polar orthorhombic (Pca21) HfO2 with Si on 6.25% of the cation sites, (111) film at +1% biaxial strain, one quasi-random Hf30Si2O64 cell, lowest unconstrained path found for polarization reversal in 32 formula units by HSE06 on r2SCAN+rVV10 geometries (remark: the saddle is unconfirmed) → computed VBM–CBM gap (at the transition state) 6.2 eV
single-layer WS2 stacked on polar single-layer CuGaP2Se6, 2×2 on 1×1 cells, the polar layer strained to fit, the polar layer's dipole towards WS2, which lies on its side with the Cu by rev-vdW-DF2 with spin-orbit coupling (remark: not checked against measurements) → computed VBM–CBM gap 0.9 eV
rock salt ZnO with uncompensated vacancies on 2.08% of the O sites, stress-free, Zn48O47 cell by HSE06 on r2SCAN+rVV10 geometries (remark: this method missed its lab check) → computed VBM–CBM gap (counting any defect levels) 1.6 eV
wurtzite-type GaN doped with magnesium on 8.33% of the cation sites and oxygen on 8.33% of the anion sites, stress-free, one quasi-random Ga44Mg4N44O4 cell, lowest unconstrained path found for polarization reversal in 48 formula units by HSE06 on r2SCAN+rVV10 geometries → computed VBM–CBM gap (at the transition state) 3.0 eV
wurtzite AlN with Ca on 2.08% of the cation sites and O on 2.08% of the anion sites, stress-free, one quasi-random Al47CaN47O cell by r2SCAN meta-GGA (remark: the same calculation in HSE06 missed its lab check) → computed VBM–CBM gap (counting any defect levels) 4.5 eV
GaN (wurtzite), Ca content 12.5% and Zr content 12.5% of cation sites, stress-free, one quasi-random Ga36Ca6Zr6N48 cell, lowest unconstrained path found for polarization reversal in 48 formula units by HSE06 on r2SCAN+rVV10 geometries → computed VBM–CBM gap (at the transition state) 2.4 eV
perovskite KNbO3, (001) film at -1% biaxial strain, space group Cm by DD-PBE0 on r2SCAN+rVV10 geometries (remark: not checked against measurements; functionals give different space groups) → computed VBM–CBM gap 3.4 eV
Al-doped polar orthorhombic HfO2 (Pca2₁) with Al on 6.25% of cation sites, compensating vacancies on 1.56% of O sites, and the dopants filling adjacent cation planes normal to b in turn, stress-free, Hf30Al2O63 cell, lowest unconstrained path found for polarization reversal in 32 formula units by HSE06 on r2SCAN+rVV10 geometries → computed VBM–CBM gap (at the transition state) 5.9 eV
monoclinic (P21/c) Hf0.5Zr0.5O2 with Gd on 12.5% of the cation sites and compensating vacancies on 3.12% of the O sites, clamped to the polar phase's (111) plane at +2% biaxial strain, in its own lowest orientation, one quasi-random Hf14Zr14Gd4O62 cell by HSE06 on r2SCAN+rVV10 geometries (remark: not checked against measurements; 4f levels left out) → computed VBM–CBM gap (counting any defect levels) 5.2 eV
wurtzite GaN with Mg on 4.17% of the cation sites and Zr on 4.17% of the cation sites, stress-free, one quasi-random Ga44Mg2Zr2N48 cell, lowest unconstrained path found for polarization reversal in 48 formula units by HSE06 on r2SCAN+rVV10 geometries → computed VBM–CBM gap (at the transition state) 3.0 eV
T-phase (P4mm) bulk BaTiO3, at -1% biaxial strain in its (001) plane by r2SCAN+rVV10 (remark: not checked against measurements) → computed VBM–CBM gap 2.3 eV
polar orthorhombic ZrO2 (space group 29) with cation-site Y at 6.25% and compensating O vacancies on 1.56% of the O sublattice, (111) film at -2% biaxial strain, one quasi-random Zr30Y2O63 cell, uniform polarization reversal with the polar and spacer layers swapping roles by HSE06 on r2SCAN+rVV10 geometries → computed VBM–CBM gap (at the transition state) 5.1 eV
perovskite SrTiO3 with 1 Nb for Ti and 1 N for O in 8 formula units, lowest arrangement found, stress-free, space group P1 by HSE06 on r2SCAN+rVV10 geometries (remark: not checked against measurements) → computed VBM–CBM gap 3.2 eV
tetragonal (P42/nmc) ZrO2 with Bi on 12.5% of the cation sites and compensating vacancies on 3.12% of the O sites, stress-free, one quasi-random Zr28Bi4O62 cell by GGA-PBEsol (remark: not checked against measurements) → computed VBM–CBM gap (counting any defect levels) 3.2 eV
cation-anion co-doped bulk Al0.75Sc0.25N in the graphite-like hexagonal phase (sheets held planar, Hf replacing 8.33% of cations and C replacing 8.33% of anions), stress-free, one quasi-random Al32Sc12Hf4C4N44 cell by HSE06 on r2SCAN+rVV10 geometries (remark: this method missed its lab check) → computed VBM–CBM gap (counting any defect levels) 2.3 eV
HfO2 (polar orthorhombic, Pca2_1) with Zr on 25% of cation sites, dopants filling adjacent cation planes in turn, the planes perpendicular to the orthorhombic c axis of the polar phase, stress-free, Hf24Zr8O64 cell, uniform polarization reversal with the polar and spacer layers swapping roles by HSE06 on r2SCAN+rVV10 geometries (remark: another path to the same state is lower) → computed VBM–CBM gap (at the transition state) 6.4 eV